First-principles data

crystal, space group, case, method, result
tetragonal AuPt5, "P4/mmm, no. 123", pressurized to 5 GPa, HSE06 hybrid DFT, lowest optical phonon frequency at Γ (imaginary shown as negative) 55.89 cm^-1
monoclinic AuNaRb3ICl2, "Pm, no. 6", +1.5% [100]/[010] shear strain, HSE06 hybrid DFT, lowest optical phonon frequency at Γ (imaginary shown as negative) 27.86 cm^-1
monoclinic VHfCa2N4, "P2/m, no. 10", -, GGA-PBEsol, lowest optical phonon frequency at Γ (imaginary shown as negative) -91.56 cm^-1
rhombohedral Ti2Se3, "R-3c, no. 167", ε_biax = +1% in the (0001) plane, r2SCAN meta-GGA, lowest optical phonon frequency at Γ (imaginary shown as negative) 86.27 cm^-1
In4N3As, P3m1, -1.2% uniaxial strain along [0001], SOGGA, lowest optical phonon frequency at Γ (imaginary shown as negative) 29.55 cm^-1
CaSnO3, R-3, "+2% biaxial strain in the (0001) plane, other dimensions held", r2SCAN meta-GGA, lowest optical phonon frequency at Γ (imaginary shown as negative) 152.5 cm^-1; ⟨ε∞⟩ 3.635; zero-frequency electronic refractive index (directional average) 1.907; birefringence (ne − no) -0.105
monoclinic TiMoSiGe3, "C2, no. 5", ε_biax = -0.75% in the (010) plane, r2SCAN meta-GGA, lowest optical phonon frequency at Γ (imaginary shown as negative) 126.1 cm^-1
tetragonal Au8NiMnSc2, "I4/mmm, no. 139", -, GGA-PBEsol, lowest optical phonon frequency at Γ (imaginary shown as negative) 32.36 cm^-1